compound; symmetry; system; method; remark; result
otherwise H-passivated 4H-SiC(0001) surface with bilayer-high steps; -; reaction PH3(g) → PH2* + H* (dissociative adsorption) at two neighbouring atoms of a step's edge (bare C and bare C), 2.62 nm² cell; r²SCAN+rVV10; -; "zero-point energy correction to the activation energy from the adsorbed state -0.08 eV; ΔZPE of the transition state relative to the separated reactants 0.08 eV; zero-point vibrational contribution to ΔE_ads in the pre-reaction state 0.17 eV; ΔZPE of reaction (separated reactants → product) 0.19 eV"
CH₃OH* → CH₃O* + H* on EtCp-precovered Ru(0001) (1.9 EtCp/nm²); -; 1.59 nm² cell; optB88-vdW//rev-vdW-DF2; "the same calculation in rev-vdW-DF2 missed its lab check on clean surfaces' barriers; it binds differently on the clean surface; the clean surface's cell may differ in width"; ETS(covered) − ETS(clean), both relative to the gas phase 0.02 eV
the reaction Mo(N(CH3)2)3(NH2)* → Mo(HN(CH3)2)(N(CH3)2)2(NH)* on Mo/N-terminated β-Mo2N(001); -; -; r²SCAN+rVV10//rev-vdW-DF2; this method puts whole depositions too far uphill; ΔE of reaction with adsorbates at infinite separation -0.08 eV
hydroxylated (1̄11) face of monoclinic-phase HfO₂ with singly coordinated OH at 2.3 nm⁻² and bridging OH at 2.3 nm⁻²; -; "band of the bend of OH bonded to two Hf (the lower in wavenumber of 2 such; one mode per cell) at the reacting site before the step O-H* + SiMe3Cl → O-SiMe3* + HCl, 1.3 nm² cell"; DFT (PBEsol); such values missed their lab check in r2SCAN+rVV10; harmonic wavenumber 1022 cm^-1
dissociation of adsorbed AlFI₃ into AlI₃* and F* on Al-terminated Al₃Ti(110); -; -; RPBE//rev-vdW-DF2; this method puts whole depositions too far uphill; ΔE of reaction with adsorbates at infinite separation -0.25 eV
gaseous BH2(NHtBu); -; name: (tert-butylamino)borane; binary-encounter-Bethe (BEB) theory on Hartree-Fock orbitals with an ωB97M-V threshold; not checked against measurements; "electron-impact TICS at 10 eV 0.0152 Å²; electron-impact TICS at 12 eV 0.259 Å²; electron-impact TICS at 15 eV 1.29 Å²; electron-impact TICS at 20 eV 4.52 Å²; electron-impact TICS at 30 eV 9.60 Å²; electron-impact TICS at 50 eV 13.9 Å²"
Heusler Pd2HfAl; Fm-3m; -; RPBE; "not checked against measurements; the lattice has imaginary phonons at 295 K in one or more functionals"; "Fermi surface area (both spin channels included) 27.0 Å⁻²; ⟨vF⟩ 5.08 ×10⁵ m/s; electronic density of states at the Fermi energy, N(EF) 0.593 states/(eV atom)"
clean NiAl(110); -; "C atom (in C6H18N3Si; bonded to 3 H and N; one of 6 alike) of reacted SiH(NMe2)3 (split into C6H18N3Si (on Al and Ni) and H (on Ni)), coverage 1.08 per nm²"; r²SCAN on r²SCAN+rVV10 geometries; "other products may be lower; the hole is probably overscreened in this small cell"; "Bader charge of C with the core hole (hole charge included) -0.81 e; extra electrons in the adsorbate's Bader volumes with the core hole relative to the ground state (overestimate of charge transfer) 0.53"
amorphous InGaZnO_x (In/Ga/Zn molar ratio 5/1/3); -; "O atom (bonded to 4 In; 3.08 Å from the defect) at interstitial H (charge -1; as a hydroxyl; nearest metals In at 2.5 Å, In at 2.6 Å, In at 2.6 Å, In at 2.7 Å and Zn at 3.4 Å)"; r2SCAN meta-GGA; "not checked against measurements; a learned potential made the glass; it may ionize in a larger cell; metals trap two of the electrons, and in HSE06 such forms are almost never as stable as charge +1; includes a lasting rearrangement of the glass; without the cell's charged background, about 0.2 eV higher per unit of positive charge; with the core hole its sign may differ"; "initial-state chemical shift of the O 1s binding energy from its mean in the defect-free film -0.16 eV; ΔEB(O 1s, initial state) with respect to the same site in the defect-free cell 0.32 eV"
gas-phase dissociation MoCpCl(CO)2⁻ → MoCpCl(CO)⁻ + CO; -; -; ωB97M-V//ωB97X-D3(BJ); not checked against measurements; fragmentation energy at 0 K 2.02 eV
TS of the oxidative addition IrH(CO)₃(g) + NH₃(g) → IrH₂(NH₂)(CO)₃(g); -; singlet path; ωB97X-D3(BJ); -; "modulus of the imaginary frequency ω‡ 1412 cm^-1; sum of Hirshfeld charges on the atoms of the first reactant 0.05 e"
a-Zn₂SiO₄; -; reaction Si-O + HF → Si-F + H-O of one molecule with one Si-O bond, at one 1.65 Å bond picked as typical, with the attacked Si bonded to 4 O, and the leaving O to 1 Si and 2 Zn at angles of 117° and 134° to the bond, in the product; r²SCAN+rVV10; "a learned potential made the glass; other bonds change too"; "leaving-group distance d(Si–O_lg) at the attacked Si 3.29 Å; distance from the molecule-derived F to the attacked Si site 1.65 Å; F–H distance (F from the molecule, H the transferred atom) 1.98 Å; interatomic distance between the departing O and the migrating H 0.97 Å"